Calculated properties

Formula & Space group & System & Theory & Remark & Result \\
\hline
MnB & Cmcm & C substituting for B, 12.5% C & DFT-PBEsol & - & unit cell dimension a 2.931 Å; cell length b 7.463 Å; cell length c 2.918 Å; average bond length at the dopant site (2 nearest neighbors) 1.760 Å; change in average atomic volume -0.918 % \\
ScZrGa4 & Imm2 & (010) surface, 13.1 Å film & r2SCAN+SOC & doubtful: it includes the strain energy of another functional's geometry & specific surface energy 1.63 J/m^2 \\
BaAg2Ge2 & - & (100) thin film, film thickness ~9 Å & optPBE-vdW & doubtful & density of states N(E) averaged over approximately EF ± 0.2 eV 0.438 states/eV per atom \\
InGaSe2 & P3m1 & nanosheet, 1L & DFT (LDA) & - & directionally averaged hole effective mass (harmonic mean) 3.115 m_e \\
LaCoC & P21/c & (010)-oriented surface, thickness t = 12.5 Å & r2SCAN+rVV10 & - & specific surface energy 1.65 J/m^2 \\
GaAl4As4Sb & I-4m2 & (100) surface, 6.1 Å film & SCAN+rVV10 & doubtful: it includes the strain energy of another functional's geometry & specific surface energy 0.92 J/m^2 \\
Ga5Al3As2Sb6 & Pm & V_Al^{×} center (next to 2 As and 2 Sb), pure-element reservoirs, 32-atom supercell & SOGGA & doubtful & defect formation enthalpy ΔHf 2.25 eV \\
Mg2ZnO3 & Ama2 & (010)-oriented surface, thickness t = 11.9 Å & DFT-r2SCAN & - & ionization potential (IP) 5.81 eV \\
Ag4Au4Ga2Sb & C2/m & - & DFT-PBEsol & doubtful: the k-mesh, or the interpolation on it, may be too coarse & density of states N(E) averaged over approximately EF ± 0.4 eV 0.296 states/eV per atom \\
Y3TiGa12 & P4/mmm & neutral N interstitial, 32-atom cell, from the pure elements & MS0 & doubtful: it includes the strain energy of another functional's geometry & defect formation enthalpy ΔHf 0.73 eV \\
SrMgAu2Ge2 & P-3m1 & (11-20)-oriented surface, thickness t = 4.4 Å & DFT-PBEsol & - & specific surface energy 0.89 J/m^2 \\
Nb2Mo2CN3 & P3m1 & V substituting for Nb (site 2 of 2), 12.5% V & DFT-PBEsol & - & density of states N(E) averaged over approximately EF ± 0.4 eV 0.426 states/eV per atom \\